- SSeSr₂ (R3̄m): HSE calculated direct gap Eg^dir 3.76 eV, calculated density 4.08 g/cm3, E_hull (compound itself excluded from the hull) 6 meV per atom
- Cl₆SZr (P1̄): r2SCAN+rVV10 calculated direct gap Eg^dir 1.79 eV
- CuHfKSe₄Zn (Ama2): HSE calculated direct gap Eg^dir 2.82 eV
- BrF₃GeSn (P2₁): r2SCAN+rVV10 calculated direct gap Eg^dir 3.77 eV